Crystal  Space group  Case  Method  Remark  Result
the gas-phase reaction Pt(CH3)3Cp → Pt(CH3)3 + Cp  -  -  optB88-vdW//PBE0-D3(BJ)  not checked against measurements  enthalpy of reaction at 298 K 272.7 kJ mol⁻¹
three-Ga-backed N dangling-bond trap near Si3N4 on polar-face GaN  -  1.0 Å into the GaN from interface 2, the N face, (000-1), of GaN against Si3N4, total charge 0, reaction: among the atoms of N• + H2, a step that breaks N-Si and forms N-H and Si-N  HSE06  one path at one site in one model; a more direct path may be much lower; the dangling bond's spin starts on another atom; not checked against measurements  E_TS − E(DB⁰) − E(H2, gas) 0.63 eV
oxygen vacancy with incorporated sulfur near the interface between amorphous Al2O3 and the amorphous InGa3Zn2O8 beneath it  -  0.7 Å into the amorphous Al2O3 from interface 1  HISS  one site in one model; a lower structure may be missing; not checked against measurements  energy gain on capture of a free S atom (positive if bound), Fermi level at the a-InGa3Zn2O8 conduction band minimum 3.80 eV
α-quartz SiO2(0001) surface bearing 9.7 geminal silanols per nm², with 9.7 OH per nm² then replaced by F  -  removal of one surface atom as SiF4(g), 1.44 nm² cell  RPBE//r²SCAN+rVV10  not checked against measurements; an upper bound  lowest removal energy found among the sites, with any ligands supplied by the surface 4.76 eV
beta-Si3N4  P63/m  N on Si's site, net spin 1 μB at charge -4 and 0 μB at charge -5  HISS  one charge is never the lowest (negative U); the same atoms are lower as another defect; an unsure charge correction  configuration-coordinate difference ΔQ between the q = -4 and q = -5 equilibrium geometries 3.54 amu^½ Å; maximum atomic displacement between charge states -4 and -5 0.60 Å
hexagonal close-packed ruthenium  -  Ru-vacancy-assisted migration of Ru-site Al, path: the lowest for long-range travel  PBEsol  -  migration barrier 2.20 eV
gas-phase dissociative ionization e⁻ + Hf(NMe2)3(OMe) → Hf(NMe2)2(OMe)⁺ + NMe2 + 2 e⁻  -  -  r²SCAN-D4//ωB97X-D3(BJ)  not checked against measurements  thermochemical threshold at 0 K 9.29 eV
monoclinic hafnium oxide  P2_1/c, monoclinic  Li–Si complex (Li_i–Si_Hf), charge -1, C1 symmetry  RPBE at r²SCAN's lattice  -  average Si–O bond length over 2 bonds to the defect Si 1.718 Å; average Li–O bond length over 2 bonds to the defect Li 1.940 Å